Computed values

Within r²SCAN, Fe8Al (I4/mmm) is found to have a volume of 11.9 Å³/atom.